| crystal | space group | case | theory | remark | maximum zone-center phonon frequency (no LO-TO splitting) [1/cm] |
|---|---|---|---|---|---|
| TaPd$_6$In | P4/mmm | - | PET-OMat-S (machine-learned potential) | without LO-TO splitting | 207 |
| CaCo$_2$As$_2$ | P$\bar{3}$m1 | - | PET-OMat-S (machine-learned potential) | without LO-TO splitting | 275 |
| ordered LiIn$_{0.5}$Al$_{0.5}$SSe | P1 | - | MACE-MPA-0 (machine-learned potential) | without LO-TO splitting | 396 |
| NaAgAl$_2$S$_4$ | I$\bar{4}$ | -2% (001) biaxial strain | HISS | without LO-TO splitting | 456 |
| PbCd$_3$Se$_2$Te$_2$ | Cm | same cell size and shape as PbGe$_3$Se$_2$Te$_2$ | PET-OMat-S (machine-learned potential) | without LO-TO splitting | 155 |
| HfTa2Pt2S10 | C2/m | +0.75% biaxial strain in the (100) plane | r²SCAN+D3(BJ) | without LO-TO splitting | 375 |
| Ag2Ru5 | I4/mmm | - | r2SCAN meta-GGA | without LO-TO splitting | 224 |
| CsTiO$_6$I | P312 | - | r2SCAN meta-GGA | without LO-TO splitting | 692 |
| ordered In$_{0.5}$Ga$_{0.5}$As$_{0.5}$Sb$_{0.5}$ | Pmm2 | - | r2SCAN meta-GGA | without LO-TO splitting | 238 |
| LiCuTe | F$\bar{4}$3m | - | PET-OMat-S (machine-learned potential) | without LO-TO splitting | 295 |
| GeSi$_{13}$ | R3m | - | GGA-PBEsol | without LO-TO splitting | 505 |
| NbWSSe$_3$ | P3m1 | +1.6% (0001) biaxial strain | rVV10 | without LO-TO splitting | 350 |
| CuAlSnSe4 | I-4 | +1% biaxial strain in the (001) plane | PET-OMAD-S (machine-learned potential) | without LO-TO splitting | 340 |
| Ta5NbC4 | P4/m | at 6 GPa | r2SCAN meta-GGA | without LO-TO splitting | 578 |
| ordered AgAlSeTe$_{0.5}$S$_{0.5}$ | P1 | at a pressure of 2 GPa | r2SCAN meta-GGA | without LO-TO splitting | 429 |
| ordered Ga$_{0.5}$Al$_{0.5}$P$_{0.25}$As$_{0.75}$ | Fmm2 | -1.5% (001) biaxial strain | r2SCAN meta-GGA | without LO-TO splitting | 423 |